{"formula": "a single H adatom on bare anatase TiO2(101)", "xc": "r²SCAN+rVV10", "remark": "not checked against measurements", "adsorption energy from the free atom (negative if bound) [eV]": -2.286}
{"formula": "perovskite CaTiO3 with 2 Bi for Ca and 1 Ca vacancy in 8 formula units", "case": "lowest arrangement found, stress-free, space group Pm, pseudocubic axes a ≤ b ≤ c", "xc": "r²SCAN+rVV10", "remark": "not checked against measurements", "lattice constant a [Å]": 3.819, "lattice constant b [Å]": 3.820, "lattice constant c [Å]": 3.837, "volume per formula unit [Å³]": 55.98}
{"formula": "Ta2AlC", "sg": "P63/mmc, hexagonal", "case": "diffusion of interstitial Mg", "xc": "optB86b-vdW on r²SCAN geometries", "remark": "not checked against measurements", "migration barrier (within the (001) plane) [eV]": 0.44, "upper bound on the migration barrier (in all three dimensions) [eV]": 8.46, "solution energy at the highest saddle (against bulk Mg) [eV]": 3.34}
{"formula": "Pca2₁ Hf0.25Zr0.75O2 with 6.25% Ti on the cation sites", "case": "stress-free, single Zr23Hf7Ti2O64 special quasirandom structure, collective polarization reversal through the nonpolar tetragonal intermediate", "xc": "r²SCAN+rVV10", "remark": "this method missed its lab check; real films switch at far lower fields", "intrinsic coercive field from the path's steepest slope (forward) [MV/cm]": 9.9, "intrinsic coercive field from the path's steepest slope (backward) [MV/cm]": 11.6}
{"formula": "α-cristobalite SiO2(101) at a hydroxyl coverage of 4.9 nm⁻² (one OH per silanol Si)", "case": "reaction O-H* + SiH2(NMe2)2 → O-SiH2(NMe2)* + HNMe2 (first ligand exchange), simulation cell of area 1.63 nm²", "xc": "r²SCAN+rVV10", "remark": "other bonds change too", "zero-point correction to the reaction energy (from the separated reactants to the separated products) [eV]": 0.02}
{"formula": "bare Ga2O3(010) in its β phase", "case": "ordered monolayer of the alcohol C12H26O (R-OH → RO* + H*, R = dodecyl, H* on a surface anion)", "xc": "optB88-vdW on rev-vdW-DF2 geometries", "remark": "not checked against measurements; the uncoated surface has a lower, rebuilt form; a small difference, which magnifies errors", "reaction energy per added molecule (on going from 2.91 to 4.37 per nm², negative if favourable) [eV]": -2.8}
{"formula": "gaseous HOI", "case": "name: hypoiodous acid", "xc": "ωB97M-V//ωB97X-D3(BJ)", "I 5p share of the extra electron's orbital in the relaxed anion [%]": 85, "O 2p share of the extra electron's orbital in the relaxed anion [%]": 11}
{"formula": "amorphous Ga-Zn-O with Ga:Zn = 1:1", "case": "O atom (bonded to 1 Ga and 2 Zn; 2.89 Å from the defect) at an O vacancy (charge 0; the missing O was bonded to 2 Ga and 1 Zn; nearest metals Ga at 1.6 Å, Zn at 1.7 Å, Ga at 2.8 Å, Zn at 3.0 Å and Ga at 3.2 Å)", "xc": "r2SCAN", "remark": "such values missed their lab check; a learned potential made the glass", "quadrupole coupling C_Q of ¹⁷O [MHz]": 4.57, "field-gradient asymmetry η": 0.73}
{"formula": "Cl loss from SiH3Cl* to give SiH3* and Cl* on the Si-terminated (110) facet of Mo3Si already carrying 7.4 Br adatoms per nm²", "case": "A = 1.35 nm²", "xc": "harmonic transition-state theory on rev-vdW-DF2", "remark": "this method missed its lab check on clean surfaces' barriers; the layer rearranges into a higher form than its reference, and a lower one may exist", "log10 of the forward rate constant in s⁻¹ (200 °C)": -2.5, "log10 of the forward rate constant in s⁻¹ (300 °C)": -0.3, "log10 of the forward rate constant in s⁻¹ (400 °C)": 1.3, "log10 of the reaction probability per collision from the gas (300 °C, if the layer doesn't block it)": -13.2}
{"formula": "dinickel silicide", "sg": "Pnma, orthorhombic", "case": "free-standing wire, 1.05 nm across and running along [010],, wire stoichiometry Ni20Si10, 30 atoms in the 1D unit cell, temperature 300 K, axial current flow", "xc": "r2SCAN", "remark": "not checked against measurements; magnetic here, unlike the bulk, perhaps spuriously; functionals differ widely on its moments; its moments gain little, and may vanish with more k-points", "ballistic conductance [G₀]": 5.98, "ballistic conductance per cross-sectional area [×10¹⁵ S/m²]": 0.536, "ratio to the bulk's ballistic conductance per area": 0.824, "ratio to the bulk's conductivity (at the same constant relaxation time)": 0.636, "share of the ballistic conductance in the majority spin channel [%]": 43}
{"formula": "C-type lanthanum sesquioxide", "case": "Cl at an interstitial site, atoms exchanged with reservoirs of the pure elements", "xc": "HSE06", "remark": "a lower state may be missing; not checked against measurements", "formation energy with Fermi level at valence band top (charge +1) [eV]": 0.23}
{"formula": "reaction Ru(cymene)(chd)* → Ru(chd)* + cymene* on Ru(0001) precovered with 5.7 NH per nm²", "case": "1.59 nm² cell, chd: 1,3-cyclohexadiene, cymene: p-cymene", "xc": "harmonic transition-state theory on r²SCAN+rVV10//rev-vdW-DF2", "remark": "the same calculation in rev-vdW-DF2 missed its lab check on clean surfaces' barriers; the path may rise further; only an estimate, as no saddle converged; may be too fast, as any rise to the separated fragments isn't counted", "log10 of the forward rate constant in s⁻¹ (200 °C)": 0.9, "log10 of the forward rate constant in s⁻¹ (300 °C)": 2.8, "log10 of the forward rate constant in s⁻¹ (400 °C)": 4.2}
{"formula": "clean Pt(111)", "case": "C atom (in C11H10Co2O5; bonded to H, C and Co, and to Pt of the surface) of the adsorbed product of the step CCTBA → CO* + C11H10Co2O5* (CCTBA dissociates at its Co-C bond), surface coverage 0.94 nm⁻²", "xc": "r²SCAN on r²SCAN+rVV10 geometries", "remark": "the program warned about the relaxation's electronic state; the product may have lower forms", "Bader charge of C (ground state) [e]": -0.29, "Bader charge of C (with the core hole, counting its charge) [e]": -1.19, "adsorbate's gain of Bader electrons with the core hole (which overstates the charge transfer)": 1.03}
{"formula": "substitutional As on Si sites at the (114)[1-10] symmetric tilt grain boundary of C11b-WSi2", "case": "Si substitutional site, 3.5 Å off the boundary plane, 1 solute/0.82 nm²", "xc": "r2SCAN", "remark": "not checked against measurements", "segregation energy from a substitutional site in bulk WSi2 (negative if bound) [eV]": -0.20}
{"formula": "vapor-phase conversion of RhH(CO)3 into RhH2(SiCl3)(CO)3 via SiHCl3 oxidative addition", "xc": "transition-state theory with Eckart tunneling on r²SCAN-D4//ωB97X-D3(BJ)", "remark": "the same calculation in ωB97M-V missed its lab check on rates; overstated, as the saddle lies below the reactants; may be far slower at low pressure", "log10 of the rate constant in cm³ molecule⁻¹ s⁻¹ (100 °C, high-pressure limit)": -12.6, "log10 of the rate constant in cm³ molecule⁻¹ s⁻¹ (200 °C, high-pressure limit)": -13.2, "log10 of the rate constant in cm³ molecule⁻¹ s⁻¹ (300 °C, high-pressure limit)": -13.6, "log10 of the rate constant in cm³ molecule⁻¹ s⁻¹ (400 °C, high-pressure limit)": -13.9}
{"formula": "initially bare Au(100), after adsorbing 3.0 F per nm²", "case": "reaction F(g) → F(surface), 1.34 nm² cell", "xc": "rev-vdW-DF2//r²SCAN+rVV10", "remark": "r2SCAN+rVV10 missed its lab check", "mean reaction energy (from zero up to this coverage) [eV]": -3.17}
{"formula": "Pt_Zr in a-Cu50Zr50", "case": "mean of the per-site values", "xc": "PBEsol on r²SCAN geometries", "remark": "not checked against measurements; a learned potential made the glass; only 1 site gave a value", "substitution energy (against bulk Pt and bulk Zr) [eV]": -1.12}
{"formula": "third intermediate (INT3) in the aqueous cleavage of the Si-N bond of Si(NHSiH3)2(NH2)-NH2, a silicon nitride cluster model, by the H2PO4⁻ anion", "case": "3 further explicit waters, etchant at 1 mol/L, associative path; at this point: adduct", "xc": "B3LYP-D4/C-PCM", "Si-N distance (bond to the leaving group) [Å]": 1.973, "Si-O distance (new bond) [Å]": 1.667, "angle between the new bond and the bond to the leaving group [degrees]": 88}
{"formula": "cyclo[CH2CH2CH2CH2CH2] on Al-terminated D0₂₃-type ZrAl3(110)", "xc": "RPBE//rev-vdW-DF2", "remark": "the same calculation in rev-vdW-DF2 missed its lab check", "adsorption energy (negative if bound) [eV]": 0.15, "formation energy (against CH4(g) and H2(g)) [eV]": 4.26}
{"formula": "*PH3 → *PH2 + *H over Rh(100)", "xc": "harmonic transition-state theory on RPBE//rev-vdW-DF2", "remark": "the saddle is mainly another motion than the bond's breaking", "log10 of the forward rate constant in s⁻¹ (200 °C)": 11.6, "log10 of the forward rate constant in s⁻¹ (300 °C)": 11.7, "log10 of the forward rate constant in s⁻¹ (400 °C)": 11.8, "log10 of the backward rate constant in s⁻¹ (300 °C, per site at unit coverages)": 5.4, "log10 of the reaction probability per collision from the gas (300 °C)": 0.0}
{"formula": "SnSSe (S-Sn-Se from the bottom) on ZrSe2 bilayer sliding from AbC AcB to AbC BaC stacking", "case": "site letters run upward, cations lowercase and anions uppercase, layers constrained to equal in-plane lattice constants", "xc": "rev-vdW-DF2", "remark": "not checked against measurements", "lattice constant [Å]": 3.763}
{"formula": "hexagonal boron nitride", "case": "N antisite on the B site, in the +1 charge state with spin 1/2, roughly D3h point symmetry, at the measured lattice", "xc": "HSE06", "net spin on all the B atoms [electrons]": 0.09, "net spin on all the N atoms [electrons]": 0.91}
{"formula": "the aqueous equilibrium [Pt(C2H3O2)(H2O)3]⁺ + C2H3O2⁻ ⇌ [Pt(C2H3O2)2(H2O)2] + H2O", "case": "ligand, in any protonation state: acetate", "xc": "ωB97M-V/SMD//B3LYP-D4 with 12 explicit outer waters plus a DLPNO-CCSD(T) correction found without them", "remark": "the same calculation in ωB97M-V/SMD missed its lab check; the method's mean absolute error on like measurements is 2.3 log units", "log10 of the binding constant at 25 °C": 3.5}
{"formula": "zero-bias junction of FE Hf0.5Zr0.5O2(001) (Pca2_1) with O-terminated IrO2(100) on both sides", "case": "8 cation planes thick, ordered alloy, rutile IrO2 strained to fit the film, abrupt single-domain model, polarization counted from cubic fluorite, with 1/2 O removed and 1/2 F added for each outermost cation at its top interface, polarized away from the top interface, at the interface that the polarization points away from", "xc": "r²SCAN+rVV10", "remark": "not checked against measurements; the film reconstructed here", "areal density of contacts from the film's O to the electrode's Ir [per nm²]": 3.8, "shortest length of contacts from the film's O to the electrode's Ir [Å]": 1.99, "mean length of contacts from the film's O to the electrode's Ir [Å]": 2.00, "areal density of contacts from the film's F to the electrode's Ir [per nm²]": 3.8, "shortest length of contacts from the film's F to the electrode's Ir [Å]": 1.99, "mean length of contacts from the film's F to the electrode's Ir [Å]": 2.04}
{"formula": "amorphous HfO2 film on amorphous SiO2", "case": "Hf atom (bonded to 7 O at 2.02 to 2.71 Å; bonded to the added O; 1.6 Å into the amorphous HfO2 from the interface) at interstitial O (charge 0; 1.8 Å into the amorphous HfO2 from the interface) in a stack", "xc": "HSE06 ΔSCF", "remark": "atoms' shifts narrowly missed their lab check; one small model of the interface; includes a wider rearrangement of the stack; atoms move off their sites; the frozen core made Hf's shifts 21% too large in test molecules", "core-level Hf 4f binding-energy shift (relative to the same atom without the defect) [eV]": 0.21}
{"formula": "InN(0001)-(2×2):H with N adatoms", "case": "reaction Ga(CH3)3(g) + H* → Ga(CH3)2* + CH4(g) (exchange with a surface group; the molecule's C atom bonds to the surface group's H atom, and the rest of the molecule stays on the surface) at a surface N adatom, surface supercell of 1.30 nm²", "xc": "r²SCAN+rVV10", "remark": "not checked against measurements", "activation barrier (from an intermediate) [eV]": 1.79, "transition-state energy (relative to the separated reactants) [eV]": -0.37, "reverse barrier (from an intermediate) [eV]": 1.73}
{"formula": "niobium disilicide", "sg": "P6222, hexagonal", "case": "Ti-for-Si substitution", "xc": "PBEsol on r²SCAN geometries", "remark": "not checked against measurements", "solution energy (against bulk Ti and bulk Si) [eV]": 1.20}
{"formula": "reconstructed bare β-Si3N4(0001) after substitution of Br for N (1.3 N sites per nm², 3 Br per site)", "case": "reaction N(surface) + 3 HBr(g) → 3 Br(surface) + NH3(g), cell area 1.50 nm²", "xc": "RPBE//r²SCAN+rVV10", "remark": "not checked against measurements; a rebuilt layer, which a real surface needn't reach; its edge-sharing tetrahedra may be unusually reactive", "mean reaction energy (from zero up to this coverage) [eV]": -5.63, "mean reaction energy (from 0.7 per nm² up to this coverage) [eV]": -6.21}
{"formula": "α-Al2O3", "sg": "R-3c", "case": "Zn on Al's site next to Zn on Al's site, charge 0, spin 1, about Ci symmetry, nucleus: O with 3 Al at 1.83 to 1.94 Å and 1 Zn at 1.91 Å, 3.01 Å from the atom with the most spin, mean of 2 alike", "xc": "r²SCAN on HSE06 geometries", "remark": "HSE06, which gave the structure, may spread the hole too far", "quadrupole coupling eQVzz/h of ¹⁷O [MHz]": 2.50, "net spin on the atom (in its Voronoi cell) [electrons]": 0.062}
{"formula": "alpha-aluminium trifluoride", "case": "vanadium-for-Al substitution", "xc": "HSE06", "remark": "a further charge may be stable; the carriers may be the host's own; a charge may not be stable; this method missed its lab check", "highest stable charge [e]": 2}
{"formula": "N2H4* + Cl* → NH2NH* + HCl* on Mo(110) predosed to 5.3 Cl per nm²", "case": "A = 1.12 nm²", "xc": "harmonic transition-state theory on r²SCAN+rVV10//rev-vdW-DF2", "remark": "the same calculation in rev-vdW-DF2 missed its lab check on clean surfaces' barriers; the layer rearranges into a higher form than its reference, and a lower one may exist", "log10 of the forward rate constant in s⁻¹ (200 °C, per site at unit coverages)": -1.7, "log10 of the forward rate constant in s⁻¹ (300 °C, per site at unit coverages)": 1.0, "log10 of the forward rate constant in s⁻¹ (400 °C, per site at unit coverages)": 3.0}
{"formula": "vanadium aluminium carbide", "sg": "P63/mmc, hexagonal", "case": "vacancy-mediated Ir diffusion, substituting for Al, as a complex with a vacant Al site", "xc": "RPBE on r²SCAN geometries", "remark": "the same calculation in r2SCAN missed its lab check", "activation energy of diffusion at a fixed vacancy concentration [eV]": 1.09}